DFT results

Compound & Case & Method & Remark & ΔE$_{diss}$(0 K) [eV] \\
\hline
gas-phase NbO(NH$_{2}$) fragmentation yielding NbO and NH$_{2}$ & - & PBE0-D3(BJ)//ωB97X-D3(BJ) & not checked against measurements & 3.51 \\
gas-phase bond fission of TaHF yielding TaF + H & - & r2SCAN-D4//ωB97X-D3(BJ) & not checked against measurements; a ground state's spin is unsure & 3.11 \\
the gas-phase dissociation HfF4(OMe2) → HfF3(OMe2) + F & - & r2SCAN-D4//ωB97X-D3(BJ) & not checked against measurements & 6.99 \\
gas-phase dissociation Hhfac → CF3C(OH)CC(O)CF3 + H & parent molecule: hexafluoroacetylacetone (enol) & PBE0-D3(BJ)//ωB97X-D3(BJ) & not checked against measurements & 4.94 \\
gas-phase SbH$_{2}$(NCO) fragmentation yielding SbH$_{2}$ and NCO & - & CCSD(T)//ωB97X-D3(BJ) & not checked against measurements & 3.20 \\
the gas-phase dissociation AlMe(nBu) → Al(nBu) + CH3 & - & B2GP-PLYP-D3(BJ)//ωB97X-D3(BJ) & not checked against measurements & 1.89 \\
gas-phase dissociation Ir(thd) → Ir + thd & thd: 2,2,6,6-tetramethyl-3,5-heptanedionato & PBE0-D3(BJ)//ωB97X-D3(BJ) & not checked against measurements; includes a large, rough spin-orbit shift & 3.25 \\
gas-phase Pd(OH)$_{2}$ fragmentation yielding Pd(OH) and OH & - & B2GP-PLYP-D3(BJ)//ωB97X-D3(BJ) & not checked against measurements & 2.43 \\
gas-phase bond fission of TaClBr yielding TaCl + Br & - & r2SCAN-D4//ωB97X-D3(BJ) & not checked against measurements; includes a large, rough spin-orbit shift; a ground state's spin is unsure & 4.80 \\
gas-phase dissociation NEt2 → NEt + C2H5 & parent molecule: diethylaminyl radical & r2SCAN-D4//ωB97X-D3(BJ) & not checked against measurements & 2.92 \\
the gas-phase dissociation Ti(allyl)Cl3 → Ti(allyl)Cl2 + Cl & - & PBE0-D3(BJ)//ωB97X-D3(BJ) & not checked against measurements & 3.44 \\
gas-phase dissociation GeMe2(vinyl) → GeMe2 + C2H3 & - & B2GP-PLYP-D3(BJ)//ωB97X-D3(BJ) & not checked against measurements; a structure keeps a stray imaginary mode & 2.51 \\
gas-phase dissociation Hf(NMe2)2 → Hf(NMe2) + NMe2 & - & B2GP-PLYP-D3(BJ)//ωB97X-D3(BJ) & not checked against measurements & 4.02 \\
the gas-phase dissociation AlF3(NCMe) → AlF3 + MeCN & NCMe: acetonitrile & CCSD(T)//ωB97X-D3(BJ) & not checked against measurements & 1.33 \\
the gas-phase dissociation Al(O)Me → AlO + CH3 & - & B2GP-PLYP-D3(BJ)//ωB97X-D3(BJ) & not checked against measurements & 3.23 \\
the gas-phase dissociation CuCl(C2Me2) → Cu(C2Me2) + Cl & C2Me2: 2-butyne & r2SCAN-D4//ωB97X-D3(BJ) & not checked against measurements & 5.18 \\
Rh–NH$_{2}$ bond cleavage in gas-phase Rh(NH$_{2}$) & - & B2GP-PLYP-D3(BJ)//ωB97X-D3(BJ) & not checked against measurements; a ground state's spin is unsure; an atom's spin-orbit lowering may be too small & 2.49 \\
gas-phase bond fission of HfHCl$_{3}$ yielding HfHCl$_{2}$ + Cl & - & ωB97M-V//ωB97X-D3(BJ) & not checked against measurements & 5.41 \\
the gas-phase dissociation FeI(CO)4 → Fe(CO)4 + I & - & r2SCAN-D4//ωB97X-D3(BJ) & not checked against measurements; a ground state's spin is unsure & 2.19 \\
the gas-phase dissociation InCl(OH) → In(OH) + Cl & - & B2GP-PLYP-D3(BJ)//ωB97X-D3(BJ) & not checked against measurements & 1.90 \\
gas-phase dissociation BMe2(NH3) → BMe(NH3) + CH3 & - & B2GP-PLYP-D3(BJ)//ωB97X-D3(BJ) & not checked against measurements & 3.66 \\
Hf–NCO bond cleavage in gas-phase Hf(NCO) & - & ωB97M-V//ωB97X-D3(BJ) & not checked against measurements; an atom's spin-orbit lowering may be too small & 5.23 \\
gas-phase bond fission of SnClI$_{3}$ yielding SnClI$_{2}$ + I & - & B2GP-PLYP-D3(BJ)//ωB97X-D3(BJ) & not checked against measurements & 2.33 \\
gas-phase bond fission of SeO$_{2}$Br$_{2}$ yielding SeO$_{2}$Br + Br & - & r2SCAN-D4//ωB97X-D3(BJ) & not checked against measurements & 1.45 \\
the gas-phase dissociation Me2CO → CH3C(O)CH2 + H & parent molecule: acetone & PBE0-D3(BJ)//ωB97X-D3(BJ) & not checked against measurements & 3.94 \\
gas-phase bond fission of CH$_{2}$F yielding CHF + H & - & PBE0-D3(BJ)//ωB97X-D3(BJ) & not checked against measurements & 4.24 \\
gas-phase dissociation GaMe(OSiH3) → GaMe + SiH3O & - & r2SCAN-D4//ωB97X-D3(BJ) & not checked against measurements & 3.21 \\
gas-phase bond fission of PBr$_{3}$ yielding PBr$_{2}$ + Br & - & ωB97M-V//ωB97X-D3(BJ) & not checked against measurements & 2.53 \\
gas-phase dissociation SnMe3(NHtBu) → SnMe2(NHtBu) + CH3 & - & PBE0-D3(BJ)//ωB97X-D3(BJ) & not checked against measurements & 2.74 \\
the gas-phase dissociation PH2(NH2) → PH2 + NH2 & - & r2SCAN-D4//ωB97X-D3(BJ) & not checked against measurements & 2.95 \\
gas-phase SnH$_{2}$(NH$_{2}$)$_{2}$ fragmentation yielding SnH$_{2}$(NH$_{2}$) and NH$_{2}$ & - & CCSD(T)//ωB97X-D3(BJ) & not checked against measurements & 3.18 \\
gas-phase dissociation GeMe3(NC4H8) → GeMe2(NC4H8) + CH3 & ligand: pyrrolidino & B2GP-PLYP-D3(BJ)//ωB97X-D3(BJ) & not checked against measurements & 3.26 \\